Ge(100)-(2×1), with one H on each dimer atom, etch step (*Ge)2(*GeH)GeH + H2O(g) + H2O(g) → (*Ge)2(*GeH)Ge(OH) + H2(g) + H2O(g) (H2O replacing H, with a second H2O as the proton's relay), 1.28 nm² cell
functional: rev-vdW-DF2//r²SCAN+rVV10
remark: not checked against measurements
energy of co-adsorption of both molecules prior to reaction (exothermic negative): -0.59 eV
net energy change from isolated reactants to isolated products: -0.04 eV
energy change on forming the adsorbed products from the separated reactants: -0.59 eV
energy to remove the two co-adsorbed product molecules to the gas phase: 0.55 eV

hydroxylated monoclinic HfO2(-111) bearing 2.3 μ1-OH, 2.3 bridging OH and 2.3 H2O per nm², etch step *Hf + *OH + HCl(g) + H2O(g) → *Hf-Cl + H2O(g) + H2O(g) (HCl turning OH into H2O, with H2O as the proton's relay), A = 1.31 nm² per surface cell
functional: rev-vdW-DF2//r²SCAN+rVV10
remark: not checked against measurements
E_ads of both molecules together before reaction (negative if bound): -1.21 eV
energy of reaction between the separated reactants and the separated products: -0.37 eV
energy of the adsorbed product state with respect to the separated reactants: -1.78 eV
co-desorption energy of the two gaseous products: 1.42 eV

α-cristobalite SiO2(101) with 4.9 Q3 silanols per nm², etch step (*O)2SiF2 + HF(g) + HF(g) → (*O)SiF3 + *OH + HF(g) (HF breaking the Si-O back bond, with a second HF as the proton's relay; once the site has reacted with 1 HF), A = 1.63 nm² per surface cell
functional: ωB97M-V//r²SCAN+rVV10
remark: not checked against measurements
E_ads of both molecules together before reaction (negative if bound): -1.23 eV
energy of reaction between the separated reactants and the separated products: -0.33 eV
reaction energy from the separated reactants to the separated products, at the best site found: -0.43 eV
energy of the adsorbed product state with respect to the separated reactants: -0.81 eV
E_des(product): 0.47 eV

AlN(10-10), with one F on each top Al and one H on each top N, etch step *AlF + *NH + HF(g) + H2O(g) → *AlF-F + *NH-H + H2O(g) (HF splitting its H-F bond over AlF and NH, with H2O as the proton's relay), 0.93 nm² cell
functional: rev-vdW-DF2//r²SCAN+rVV10
remark: not checked against measurements
energy of co-adsorption of both molecules prior to reaction (exothermic negative): -1.11 eV
net energy change from isolated reactants to isolated products: 0.99 eV
energy change on forming the adsorbed products from the separated reactants: 0.36 eV
E_des of the gaseous product: 0.63 eV

(2×1)-reconstructed Si(100) surface with each dimer atom capped by a single F, etch step (*Si)2(*SiF)SiF + H2O(g) + H2O(g) → (*Si)2(*SiF)Si(OH) + HF(g) + H2O(g) (H2O replacing F, with a second H2O as the proton's relay), 1.18 nm² slab model
functional: HSE06-D3(BJ)//r²SCAN+rVV10
remark: not checked against measurements
energy of co-adsorption of both molecules prior to reaction (exothermic negative): -1.01 eV
net energy change from isolated reactants to isolated products: 0.25 eV
energy change on forming the adsorbed products from the separated reactants: -0.78 eV
energy to remove the two co-adsorbed product molecules to the gas phase: 1.02 eV

β-Si3N4(10-10) passivated by 4.5 NH2 and 4.5 NH per nm², etch step (*N)2SiF2 + HF(g) + NH3(g) → (*N)SiF3 + *NH + NH3(g) (HF breaking the Si-N back bond, with NH3 as the proton's relay; once the site has reacted with 1 HF), A = 1.32 nm² per surface cell
functional: r²SCAN+rVV10
remark: not checked against measurements
E_ads of both molecules together before reaction (negative if bound): -1.47 eV
energy of reaction between the separated reactants and the separated products: -1.14 eV
energy of the adsorbed product state with respect to the separated reactants: -1.53 eV
E_des(product): 0.39 eV

amorphous Al2O3 (7.2 OH/nm²), etch step *Al + *OH + HF(g) + H2O(g) → *Al-F + H2O(g) + H2O(g) (HF turning OH into H2O, with H2O as the proton's relay), A = 1.11 nm² per surface cell
functional: r²SCAN+rVV10
remark: not checked against measurements; one patch of a glass that a learned potential made; the surface is metastable, as it has a lower form
E_ads of both molecules together before reaction (negative if bound): -1.66 eV
energy of reaction between the separated reactants and the separated products: -0.52 eV
reaction energy from the separated reactants to the separated products, at the best site found: -0.73 eV
energy of the adsorbed product state with respect to the separated reactants: -1.67 eV